First-principles data

Calculations on Fe15GaAl4 (P4/mmm) with r2SCAN meta-GGA yield a mean density of states in a window of roughly ±0.4 eV centred on E_F of 0.452 states/eV per atom, a spin polarization ratio near the Fermi energy of -43.87 % and a maximum spin magnetic moment on a single atom of 2.582 Bohr magnetons.
Calculations on a Re-on-Mo substitution (Re_Mo) (next to 2 Mo and 6 V) in V₃Mo₄ (R-3) (1 of 16 replaced) with HSE06 hybrid DFT yield a mean density of states in a window of roughly ±0.4 eV centred on E_F of 0.525 states/eV per atom.
Calculations on TaRuGe (P-6m2) with r2SCAN+rVV10 yield a mean density of states in a window of roughly ±0.2 eV centred on E_F of 0.460 states/eV per atom and an average electron speed at the Fermi level of 6.288 10⁵ m/s.
With r2SCAN+rVV10, we obtain for HgPb2Br4 (C2/m) an enthalpy of formation of -1.0 eV per atom.